Task: estimate the SevenNet-0 (machine-learned potential) result for ZrTaC (R3m).
Answer: lowest optical phonon frequency at Γ (imaginary shown as negative) 140.7 1/cm